Simulation summary

| crystal | symmetry | case | experiment | theory | remark | result |
|---|---|---|---|---|---|---|
| hexagonal ZnS | - | (10-10) face, 9.8 Å film | ZnS (phase not stated): ionisation energy = 7.5 eV (photothreshold) | PBE+D3 | - | ionization potential 5.92 eV |
| BaHfS3 | I4/mcm | neutral vacancy on the hafnium sublattice, 30-atom cell | - | DFT-PBEsol | doubtful | net μ_spin per cell 0.260 Bohr magnetons; maximum local spin moment 0.036 Bohr magnetons |